Calculated properties

Q: What does DFT-LDA give for CoI₂ (P3̄m1)?
A: The N(E) within ~0.2 eV of EF is 0.903 states/eV per atom, the average Fermi velocity is 2.312 10⁵ m/s, the spin polarization near the Fermi level is 88.09 %, the maximum spin magnetic moment on a single atom is 0.849 μB, the VRH shear modulus G is 23.02 GPa and the E_Hill is 58.89 GPa.

Task: estimate the SCAN result for Zr₂Ni (I4/mcm).
Answer: N(E) within ~0.2 eV of EF 0.932 states/eV per atom

Q: What does DFT (PBEsol) give for VPtSi (F4̄3m)?
A: The N(E) within ~0.2 eV of EF is 0.788 states/eV per atom, the average Fermi velocity is 1.607 10⁵ m/s, the spin polarization near the Fermi level is 94.65 % and the maximum spin magnetic moment on a single atom is 1.001 μB.

Task: estimate the PBE+D3(BJ) result for VSnSSe₃ (P3m1).
Answer: N(E) within ~0.2 eV of EF 0.339 states/eV per atom, spin polarization near the Fermi level 72.87 % and maximum spin magnetic moment on a single atom 1.199 μB

Q: What does DFT (r2SCAN) give for Hf₄Al₂CN (P3̄m1) (+0.5% (0001) biaxial strain)?
A: The N(E) within ~0.2 eV of EF is 0.340 states/eV per atom.

Q: What does DFT (PBE) give for ScGe₂InTe₅ (P3m1) (external pressure of 4 GPa)?
A: The N(E) within ~0.2 eV of EF is 0.413 states/eV per atom.

Q: What does DFT (PBE) give for NaSn₂As₂ (R3̄m) (+1.5% (0001) biaxial strain)?
A: The N(E) within ~0.2 eV of EF is 0.347 states/eV per atom.

Measurements on unstrained Ni3Fe (phase not stated) find an ordered moment of 2.97 μB (for Fe, ordered alloy, order about 0.9 assumed, neutron diffraction).
Task: estimate the DFT (PBEsol) result for Ni₃Fe (R3̄m) (-3.6% axial strain in the [0001] direction).
Answer: N(E) within ~0.2 eV of EF 1.198 states/eV per atom, average Fermi velocity 2.688 10⁵ m/s, spin polarization near the Fermi level -68.56 %, maximum spin magnetic moment on a single atom 2.442 μB, strain energy Es 18.10 meV/atom and stress along the uniaxial loading direction (positive for tension) -14.95 GPa

Q: What does DFT (PBEsol) give for layered LiNiO₂ (R3̄m)?
A: The N(E) within ~0.2 eV of EF is 0.591 states/eV per atom, the average Fermi velocity is 1.650 10⁵ m/s, the spin polarization near the Fermi level is 99.89 % and the maximum spin magnetic moment on a single atom is 0.736 μB.

Task: estimate the DFT (PBEsol) result for HfTiN2 (C2/m).
Answer: N(E) within ~0.2 eV of EF 0.316 states/eV per atom

Task: estimate the DFT (PBE) result for TaNbN2 (P-6m2) (+2.4% uniaxial strain along [1-100]).
Answer: N(E) within ~0.2 eV of EF 0.068 states/eV per atom, strain energy Es 10.06 meV/atom and stress along the uniaxial loading direction (positive for tension) 12.19 GPa

Q: What does SCAN give for MgSnAs₂ (R3m) (-3% axial strain in the [0001] direction) (remark: doubtful)?
A: The N(E) within ~0.2 eV of EF is 0.047 states/eV per atom.

Q: What does rev-vdW-DF2 give for SnMoS₄ (P3m1) (external pressure of 2 GPa)?
A: The N(E) within ~0.2 eV of EF is 0.214 states/eV per atom.

Q: What does PW91 give for NiCu3 (Pm-3m) (remark: doubtful)?
A: The N(E) within ~0.2 eV of EF is 0.562 states/eV per atom and the average Fermi velocity is 4.175 10⁵ m/s.

Q: What does DFT (PBEsol) give for HfTaSi₂ (Pmmm)?
A: The N(E) within ~0.2 eV of EF is 0.512 states/eV per atom.

Q: What does DFT-LDA give for HfW (Cmmm)?
A: The N(E) within ~0.2 eV of EF is 1.117 states/eV per atom and the average Fermi velocity is 5.432 10⁵ m/s.

Q: What does DFT (r2SCAN) give for YAs (Fm3̄m) (with the lattice vectors of YSb)?
A: The N(E) within ~0.2 eV of EF is 0.035 states/eV per atom.

Q: What does DFT-LDA give for TiNiSi4 (Amm2)?
A: The N(E) within ~0.2 eV of EF is 0.541 states/eV per atom.

Task: estimate the WC result for alpha-Sr2CrO4 (I4/mmm).
Answer: N(E) within ~0.2 eV of EF 0.396 states/eV per atom, spin polarization near the Fermi level 95.85 % and maximum spin magnetic moment on a single atom 1.692 μB

Task: estimate the WC result for Hf₄TiSi₅ (Immm).
Answer: N(E) within ~0.2 eV of EF 0.262 states/eV per atom

Task: estimate the DFT (PBEsol) result for TaNbC₂ (Pmm2) (with the lattice vectors of TaNbN₂).
Answer: N(E) within ~0.2 eV of EF 0.720 states/eV per atom

Q: What does DFT (PBE) give for RuCoPdNi (Pmmm) (+1.5% (001) biaxial strain)?
A: The N(E) within ~0.2 eV of EF is 1.307 states/eV per atom, the spin polarization near the Fermi level is -23.17 %, the maximum spin magnetic moment on a single atom is 1.860 μB, the strain energy Es is 4.722 meV/atom and the average in-plane stress (tensile positive) is 4.017 GPa.

Q: What does DFT (r2SCAN) give for ZrCu (P4/nmm) (with the lattice vectors of ZrAg)?
A: The N(E) within ~0.2 eV of EF is 0.616 states/eV per atom and the average Fermi velocity is 4.360 10⁵ m/s.

Task: estimate the DFT (PBE) result for Fe₂Pt₃PdNi₂ (Pmm2).
Answer: N(E) within ~0.2 eV of EF 0.885 states/eV per atom, spin polarization near the Fermi level -55.75 % and maximum spin magnetic moment on a single atom 3.163 μB

Task: estimate the DFT (r2SCAN) result for Rh₂P (Fm3̄m).
Answer: N(E) within ~0.2 eV of EF 0.304 states/eV per atom and average Fermi velocity 8.983 10⁵ m/s

Task: estimate the r²SCAN+D3(BJ) result for InAlPCl (R3m) (with the lattice vectors of AuAlPCl).
Answer: N(E) within ~0.2 eV of EF 0.098 states/eV per atom

Q: What does DFT (PBE) give for Mn₂STe (P2₁/m) (-2.4% axial strain in the [001] direction) (remark: doubtful)?
A: The N(E) within ~0.2 eV of EF is 0.093 states/eV per atom.

Q: What does PBEsol+SOC give for Ga₂NSb (P4̄m2)?
A: The N(E) within ~0.2 eV of EF is 0.452 states/eV per atom and the average Fermi velocity is 6.301 10⁵ m/s.

Q: What does DFT (PBE) give for ZrHfSi₂ (Pmmm)?
A: The N(E) within ~0.2 eV of EF is 0.464 states/eV per atom and the average Fermi velocity is 4.126 10⁵ m/s.

Q: What does DFT (r2SCAN) give for FeCoNi (Pmm2)?
A: The N(E) within ~0.2 eV of EF is 0.554 states/eV per atom, the spin polarization near the Fermi level is -51.97 % and the maximum spin magnetic moment on a single atom is 2.915 μB.

Task: estimate the DFT (PBEsol) result for RhAl₅ (Amm2) (-1.5% axial strain in the [010] direction).
Answer: N(E) within ~0.2 eV of EF 0.422 states/eV per atom, strain energy Es 1.450 meV/atom and stress along the uniaxial loading direction (positive for tension) -1.883 GPa

Task: estimate the DFT (r2SCAN) result for TiCoSi (P6̄2m).
Answer: N(E) within ~0.2 eV of EF 0.657 states/eV per atom